Calculated properties

Formula  Case  Theory  Formation energy with Fermi level at valence band top (charge +3) [eV]  Formation energy with Fermi level at valence band top (charge +2) [eV]  Formation energy with Fermi level at valence band top (charge +1) [eV]  Formation energy with Fermi level at valence band top (charge 0) [eV]  Formation energy with Fermi level at valence band top (charge -1) [eV]
antiperovskite BiMg<sub>3</sub>N  C dopant on a Bi site, defect formation energy minimized over growth conditions  r2SCAN with HSE06 band edges  4.26  3.41  3.37  3.48  3.93